Calculated properties

4H-SiC in P63mc, Mg on Si's site next to interstitial F, in its lowest form at each charge
functional: DD-r2SCAN
remark: not checked against measurements
relaxation volume (charge 0): 15.2 Å³
slope of the formation energy with tensile biaxial strain in the (001) plane (charge 0): -337 meV/%
slope of the formation energy with tensile strain under uniaxial stress along [100] (charge 0, minimum over orientations): -154 meV/%
slope of the formation energy with tensile strain under uniaxial stress along [100] (charge 0, maximum over orientations): -124 meV/%

the aqueous equilibrium [TaO(OH)3(H2O)2] + C9H7NO ⇌ [Ta(C9H6NO)(OH)4] + 2 H2O, ligand, in any protonation state: 8-hydroxyquinolinate
functional: PBE0-D3(BJ)/SMD//B3LYP-D4 with 12 explicit outer waters
remark: not checked against measurements, and ωB97M-V/SMD's mean absolute error on binding constants is 2.5 log units
log10 of the equilibrium constant at 25 °C: 9.8

gas-phase dissociation P(SMe)3 → P(SMe)2 + SMe
functional: B2GP-PLYP-D3(BJ)//ωB97X-D3(BJ)
remark: not checked against measurements
bond dissociation energy at 0 K: 2.58 eV

RuTi in Pm-3m, Ta migration by the vacancy mechanism, starting from Ta on Ru's site and a vacancy of Ru, whose lowest pair has Ta moved to Ti's site, rich limits set by the pure elements or spontaneous vacancies, ignoring other compounds
functional: RPBE on r2SCAN geometries
remark: the same calculation in r2SCAN missed its lab check; an upper bound; diffusion in real samples may be far faster
activation energy of diffusion with equilibrium vacancies (Ru-rich): 6.40 eV
activation energy of diffusion with equilibrium vacancies (Ti-rich): 4.92 eV

low-cristobalite SiO<sub>2</sub>(101) (single-silanol coverage: 4.9 nm⁻²), band of the antisymmetric Ru-C stretch of C bonded to O and Ru (one mode per cell) at the reacting site after the step O-Ru(C5H5)(CO)2* + H2O → O-Ru(OH)(CO)2* + CpH (earlier: RuCpEt(CO)2 binds at O-H and loses Et as C2H6), 1.6 nm² supercell
functional: rev-vdW-DF2
remark: not checked against measurements; the product may have lower forms; less sure, as it couples to atoms that were held
infrared intensity (per cell, field normal to the surface): 0.0 km/mol

amorphous oxide with a metal composition of In:Ga:Zn = 1:1:2, O atom (bonded to 2 Ga and 1 Zn at 1.86 to 1.99 Å), quenched sample no. 8, free of defects
functional: r2SCAN meta-GGA
remark: such values missed their lab check; a learned potential made the glass
quadrupole coupling C_Q of ¹⁷O: 5.17 MHz
field-gradient asymmetry η: 0.81

product complex of the gas-phase protolysis Ni(CH2CHCH2)Cp + CH3CH2OH → Ni(CH2CHCH2)(CH3CH2O) + CpH, multiplicity: singlet
functional: r2SCAN-D4//ωB97X-D3(BJ)
remark: not checked against measurements
enthalpy at 298 K relative to the separated reactants: 48.2 kJ/mol

transition state for N diffusion into W(100), 1.2 N atoms per nm², between the lowest-energy surface and subsurface (depth ≤ 2.15 Å) sites
functional: rev-vdW-DF2
largest displacement of a host atom: 0.48 Å
strain energy of the host lattice: 2.28 eV